DFT results

## YSi (space group P21/m), (100) surface, ending in half a plane of Si over Y, YSi, Y, Si, Si, Y, half a plane of Si and Y2Si
r²SCAN results
perpendicular relaxation of the outermost silicon atoms away from the slab's central plane: -0.12 angstrom

## orthorhombic AsAuTe (space group #29)
r2SCAN+rVV10 results
E_vac − E_CBM (monolayer): 3.82 eV
vertical distance between the top and bottom atoms of a layer: 1.96 angstrom
interlayer spacing in the crystal: 4.15 angstrom
distance of closest approach between atoms of different layers: 3.41 angstrom

## monoclinic CsHO4S(010) surface (space group #14), terminated by half a plane of O over O, from the bulk band edges
HSE06 results
ionization energy: 8.29 eV

## fergusonite YNbO4 (space group C2/c), (010) surface, ending in 2 O over Y
r²SCAN results
perpendicular relaxation of the outermost oxygen atoms away from the slab's central plane: -0.03 angstrom

## rhombohedral ordered In1.5Al0.5O3 (space group #148), interstitial oxygen (O_i), in the growth regime where the defect forms most readily
r2SCAN with HSE06 band edges results
remark: further charges may be stable
defect formation enthalpy with the Fermi energy at midgap: 2.92 eV

## C9H8O4S (space group P-1), N on O's site, site 2i at 0.21 0.93 0.62, in equilibrium with the phases into which the crystal would decompose
r2SCAN+rVV10 with HSE06 band edges results
remark: further charges may be stable
defect formation enthalpy with the Fermi energy at midgap: 2.14 eV

## tetragonal Au2BaO4 (space group #88), carbon dopant on an oxygen site (C_O)
r2SCAN with HSE06 band edges results
remark: further charges may be stable
ε(0/−) − E_v: 2.22 eV
E_c − ε(0/−): 0.88 eV
ε(−/2−) − E_v: 2.71 eV
E_c − ε(−/2−): 0.39 eV

## monoclinic B2CuO6Sr2(001) surface (space group #14), terminated by 2 O over SrB
r²SCAN results
calculated surface electronic gap: 0.74 eV